At the HSE06//r²SCAN+rVV10 level, the removal of one surface atom as HfF4(g) on fluorinated monoclinic HfO$_2$(001) surface bearing 7.6 bridging F/nm², after 1.9 O/nm² were each substituted by 2 F (surface unit cell of 1.05 nm²) (remark: not checked against measurements; a rebuilt layer, which a real surface needn't reach; an upper bound; the starting surface has a lower form) shows a lowest removal energy found among the sites, with any ligands supplied by the surface of 3.98 eV.

At the r²SCAN with a full core hole level, an O atom (neighbours Zn at 1.89 Å (which has 4 O), In at 2.16 Å (6 O), In at 2.21 Å (6 O)) in indium zinc oxide (amorphous, 2 In per 1 Zn) (melt-quench model no. 6, without defects, 1 eV smearing, energy calibration from the experimental ZnO peak position) (remark: such values missed their lab check; a learned potential made the glass) shows an E$_{onset}$ (O K-edge, σ = 0.25 Mb) of 530.99 eV, an O K-edge XAS centroid (528–548 eV) of 538.41 eV, an O K-edge XANES peak energy (peak 1 of 3) of 532.9 eV, a photon energy of O K-edge absorption peak 2 of 3 of 537.0 eV and an O K-edge photoabsorption peak location (no. 3 of 3) of 541.6 eV.

According to r2SCAN meta-GGA, an O atom (bonded to 2 In and 1 Ga; 2.47 Å from the defect) at interstitial H (charge +1; as a hydroxyl; nearest metals In at 2.6 Å, In at 2.7 Å, In at 2.7 Å, In at 3.0 Å and In at 3.1 Å) in amorphous 4:1:1 indium-gallium-zinc oxide (remark: not checked against measurements; a learned potential made the glass; without the cell's charged background, about 0.2 eV higher per unit of positive charge; with the core hole its sign may differ) has an initial-state O 1s core-level binding energy shift relative to the O average in the defect-free film of 0.06 eV and an initial-state chemical shift of the O 1s XPS binding energy from the same atom's defect-free value of 0.09 eV.

According to r²SCAN on r²SCAN+rVV10 geometries, an F atom (in F5Mo; bonded to Mo) of the adsorbed product of the step MoF6 → MoF5* + F* on Cu(111) (clean surface) (adsorption density 1.14 nm⁻²) (remark: may be in another magnetic state; the product may have lower forms) has a net Bader charge of the fluorine atom in the ground state of -0.54 e, a q$_{Bader}$(F) with the core hole (hole charge included) of 0.02 e and a core-hole-induced increase in the adsorbate's Bader electron count (overestimates CT) of 0.96.

According to HSE06 hybrid DFT, Zn incorporated on the Hf sublattice in zircon-type HfO$_4$Si (charge -1, spin 1/2, about Cs symmetry, nucleus: Hf with 8 O at 2.08 to 2.30 Å, 2.16 Å from the atom with the most spin) (remark: this charge is never the stable one; the isotropic part lacks core polarization) has a Hf-177 isotropic HFCC of -15.0 MHz and a ¹⁷⁷Hf dipolar HFC A$_{dip}$ (A∥ = A$_{iso}$ + 2A_dip) of -0.38 MHz.

At the LAK on r²SCAN geometries level, an O atom (bonded to 2 In and 2 Zn; 3.31 Å from the defect) at an O vacancy (charge +2; the missing O was bonded to 4 In; nearest metals In at 2.6 Å, In at 2.7 Å, In at 2.7 Å, In at 2.8 Å and Zn at 3.4 Å) in indium zinc oxide (amorphous, 1 In per 1 Zn) (remark: such values missed their lab check; a learned potential made the glass; includes a lasting rearrangement of the glass) shows a ¹⁷O quadrupolar coupling constant C_Q of 0.87 MHz.

According to harmonic transition-state theory on r²SCAN+rVV10//rev-vdW-DF2, CF$_3$CCHC(CF$_2$)O* → CF$_2$CCHC(CF$_2$)O* + F* on Al/Cu-terminated θ-CuAl$_2$(101) (remark: the same calculation in rev-vdW-DF2 missed its lab check on barriers) has a lg(k$_{fwd}$/s⁻¹) at 200 °C of 10.4, a lg(k$_{fwd}$/s⁻¹) at 300 °C of 10.7, a lg(k$_{fwd}$/s⁻¹) at 400 °C of 11.0 and a log10(k$_{rev}$/s⁻¹) at 300 °C, per site at unit coverages of -1.1.

According to r²SCAN-D4//ωB97X-D3(BJ), gaseous CoCp(NCMe) (name: (acetonitrile)(cyclopentadienyl)cobalt) (remark: not checked against measurements; a ground state's spin is unsure) has a vertical ionisation energy (VIE) of 6.94 eV, an adiabatic ionization energy (rearranged cation) of 6.13 eV and an electron affinity at the fixed neutral geometry of 0.27 eV.

According to transition-state theory on RPBE//r²SCAN+rVV10, the etch step PF3(g) → F (on 1 Si) + PF2 (on 1 Ge) (PF3 breaking its P-F bond) on bare Si0.5Ge0.5(100), with buckled dimers (p(2×2)) (1.22 nm² cell) (remark: not checked against measurements; a higher saddle may lie on the way; one random arrangement of the alloy) has a log10 of the rate of passage through the TS in s⁻¹ per free site from the gas-phase reactant at 1 Torr and 25 °C of -7.2, a log10 of the rate of passage through the TS in s⁻¹ per free site from the gas-phase reactant at 1 Torr and 250 °C of -3.5, a log10 of the rate of passage through the TS in s⁻¹ per free site from the gas-phase reactant at 1 Torr and 600 °C of -1.3 and a log10 of the rate constant in s⁻¹ for passage from the adsorbed state through the TS at 25 °C of 2.5.

At the r2SCAN meta-GGA level, a Ga vacancy with added 3 H near the interface of Al2O3 on GaN(0001) (3.4 Å into the GaN from interface 1, the Ga face, (0001), of GaN against Al2O3) (remark: one site in one model; the defect moves or rebonds away from this site; includes a wider rearrangement of the stack; not checked against measurements) shows a reaction energy ΔE of passivation by atom exchange with H$_2$ molecules, for a Fermi level in the middle of the GaN band gap (ΔE < 0 if exothermic) of -6.66 eV.

According to RPBE-D3(0) on r²SCAN+rVV10 geometries, a free-standing 1H-WSe$_2$ monolayer with one top-face Se monovacancy and a single H atom on the sheet (remark: barely checked against measurements) has an adsorption energy at the most favorable site (isolated-atom reference, positive if exothermic) of 2.46 eV and an energy relative to ½ H$_2$, at its deepest site of -0.18 eV.

At the r²SCAN + T-matrix and Boltzmann transport level, the Zn interstitial in cubic GaSb (BTE-RTA at 300 K, neutral defect density of 1e20 cm^-3) (remark: this method missed its lab check) shows a frequency up to which the spectral thermal conductivity integrates to 50% of κ$_{lat}$ of 0.98 THz and a phonon mean free path Λ corresponding to a normalized cumulative thermal conductivity of 50% of 320 nm.

At the harmonic transition-state theory on r²SCAN+rVV10//rev-vdW-DF2 level, H$_2$* splitting into 2 H* on Ru(10$\bar{1}$5) precovered with 2.4 Me-amd per nm² (1.69 nm² cell, Me-amd: N,N'-dimethylacetamidinate) (remark: the same calculation in rev-vdW-DF2 missed its lab check on clean surfaces' barriers) shows a log10(k$_{rev}$/s⁻¹) at 300 °C, per site at unit coverages of 5.2.

According to r2SCAN meta-GGA, Mg incorporated on the Zr sublattice next to Y incorporated on the Zr sublattice in monoclinic O$_2$Zr (space group No. 14) (lowest-energy structure taken separately for each charge) (remark: the supercell may bias an open shell's anisotropy; not checked against measurements) has a minimum principal component of the elastic dipole tensor for q = 0 (positive = expansive) of 1.8 eV, an intermediate principal elastic dipole component, charge 0 (sign convention: positive = expansive) of 5.5 eV and a P$_1$ in the 0 charge state (elastic dipole principal values ordered P$_1$ ≥ P$_2$ ≥ P$_3$, positive for dilatation of the crystal) of 12.7 eV.

According to optB88-vdW//rev-vdW-DF2, the reaction W((CH3)3CN)2(N(CH3)2)2(g) → W(s) + 2 CH3C(CH2)CH3(g) + 2 CH3NCH2(g) + 2 H2(g) + N2(g) (remark: this method missed its lab check, putting depositions too far uphill) has an E$_{elec}$(products) − E$_{elec}$(reactants) of 4.50 eV, a reaction free energy at 200 °C with each gas at 1 bar of -0.54 eV, a reaction free energy at 300 °C with each gas at 1 bar of -1.43 eV and a reaction free energy at 400 °C with each gas at 1 bar of -2.32 eV.

At the PBEsol on HSE06 geometries level, Mg on Hf's site next to Ta on Hf's site in HfZrO4 (space group Pc) (polar orthorhombic phase, Hf and Zr in alternate (001) planes, charge -2, spin 1/2, about C1 symmetry, nucleus: Ta with 7 O at 2.01 to 2.31 Å, part of the defect and with the most spin) (remark: transition-metal guests' couplings missed their lab check; the orbital term is left out, and may be large; the isotropic part lacks core polarization) shows an A$_{dip}$(¹⁸¹Ta) (A∥ = A$_{iso}$ + 2A_dip) of -61.9 MHz.